Simulation summary

trigonal NiSn₂F₆ in P3̄, ultrathin sheet, 2 layers / r2SCAN+rVV10 / largest spin moment on one atom: 1.748 μB
tetragonal AlHfC₂ in P4/mmm, point defect Sn(Al), 1 in 8 / r2SCAN meta-GGA / density of states within about 0.4 eV of the Fermi level: 0.487 states/eV per atom
monoclinic sodium hexafluorovanadate(III), point defect Zr(V), 1 in 4 / r2SCAN meta-GGA / lattice constant a: 5.506 Å / lattice constant b: 5.770 Å / lattice constant c: 9.647 Å / mean distance from the doped site to its 6 nearest neighbours: 2.013 Å / change in volume per atom: 3.103 %
monoclinic CuIrCa₄ in C2/c, (001) slab, 10.6 Å film / HISS / density of states within about 0.2 eV of the Fermi level: 0.523 states/eV per atom
tetragonal AlLa₂SrO in P4/mmm, point defect V(La)⁰, 30-atom cell / r2SCAN+D3(BJ)-ATM / density of states within about 0.4 eV of the Fermi level: 0.504 states/eV per atom
rhombohedral CdS (cadmium monosulfide) in R3m, (112̄0) slab, 10.3 Å film / HSE06 hybrid DFT / surface energy: 0.39 J/m²
monoclinic Tl₂YAcSe₄ in P2/m, point defect Y(Tl)⁰ (site 1 of 2), 32-atom cell / HSE06 hybrid DFT (remark: doubtful: the moment doesn't fit the electron count, so bands are partly filled on this k-mesh) / calculated widest gap near the Fermi level: 1.699 eV / calculated gap between filled and empty levels: 0.000 eV / net spin moment of the cell: 1 μB / largest spin moment on one atom: 0.084 μB
rhombohedral perovskite lanthanum gallium oxide / DD-RSH-CAM / calculated widest gap near the Fermi level: 6.802 eV / calculated gap between filled and empty levels: 6.802 eV; vs measured: LaGaO3 (orthorhombic perovskite, Pnma): band gap = 4.4 eV
MgCd2Hg2S5 in I-4m2, (100) surface, 4.1 Å film / DFT-LDA (remark: doubtful: it includes the strain energy of another functional's geometry) / surface energy: 0.49 J/m²
AlB2-type YB2 in P6/mmm / DFT (PBEsol) / lattice constant a: 3.274 Å / lattice constant c: 3.821 Å / density: 5.174 g/cm³ / mean distance to the nearest neighbour: 2.156 Å / mean distance from Y to its 12 nearest neighbours: 2.688 Å; vs measured: a = 3.298 Å (AlB2 type), density = 5.05 g/cm³ (AlB2 type, calculated from lattice parameters)
trigonal PbLiRbCl₆ in P312 / r2SCAN meta-GGA / formation energy: -1.45 eV per atom
tetragonal FeYGe in I4/mmm / r2SCAN meta-GGA (remark: doubtful: it includes the strain energy of another functional's geometry) / formation energy: -0.44 eV per atom
tetragonal Zn₃Ti₂Hf in P4/mmm, (101) slab, 12.0 Å film / MS-B86bl / work function: 3.72 eV
trigonal Pt₃HfSe₆Te₂ in P3m1, point defect V(Pt)⁰ (site 3 of 3), 36-atom cell, from the pure elements / optPBE-vdW (remark: doubtful: it includes the strain energy of another functional's geometry) / formation energy: 2.23 eV
YSc3Al2N6 in Cm / DFT-LDA (remark: doubtful: it includes the strain energy of another functional's geometry) / formation energy: -2.13 eV per atom
LaIrZn in P31m, Ga substituting for Zn, 1 in 9 / r2SCAN meta-GGA / lattice constant a: 7.310 Å / lattice constant c: 4.059 Å / mean distance from the doped site to its 12 nearest neighbours: 3.053 Å / change in volume per atom: 0.192 %